| Compound | Space group | System | Functional | Remark | Result |
|---|---|---|---|---|---|
| FeSi-type RuGe | - | - | r2SCAN | - | volume 14 Å³ per atom |
| Ta2AsP | Imm2, No. 44 | ε_[010] = +1%, uniaxial | RPBE | - | density of states within about 0.2 eV of the Fermi level 0.139 states/eV per atom |
| InGa2Al2N5 | R3m, No. 160 | ε_biax = -1.6% in the (11-20) plane | PBEsol | - | hole mass (harmonic mean over directions) 0.647 m_e; energy relative to the unstrained cell 7.466 meV/atom; mean in-plane stress, positive in tension -6.257 GPa |
| VSeTe | - | 2D sheet, uniaxial ε = +2% along the shortest lattice translation | PBEsol | - | computed band gap 0.2 eV |
| cubic vanadium monoxide | - | under biaxial strain of +3% in the (110) plane, other dimensions fixed | PBEsol | - | net magnetic moment 0.0 μB per atom |
| Rb2YTe2F | Cmmm, No. 65 | - | PBE | doubtful | mean electron effective mass 0.33 electron masses |
| Ge3HfO8 | Immm, No. 71 | ε_[010] = -1.5%, uniaxial | HSE06@PBE | - | computed smallest direct gap 3.482 eV |
| TiSi3O8 | P2/m | - | PBEsol | - | formation energy -2.9 eV per atom |
| Mg4ZnCdO6 | Pm, No. 6 | ε_biax = -1% in the (001) plane | r2SCAN | - | energy relative to the unstrained cell 2.376 meV/atom; mean in-plane stress, positive in tension -3.776 GPa |
| FeRh2Ni | P-6m2 | - | PBE | doubtful | volume 12 Å³ per atom |
| HfSn2SiO8 | Pm, No. 6 | - | PBEsol | - | mean electron effective mass 0.31 electron masses |
| GaAl2N3 | P3m1, No. 156 | - | PBEsol | - | density 4.254 g/cm³; mean distance to the nearest neighbour 1.901 Å; lattice constant a 3.124 Å; lattice constant c 7.652 Å; mean distance from the N site to its 4 nearest neighbours 1.913 Å |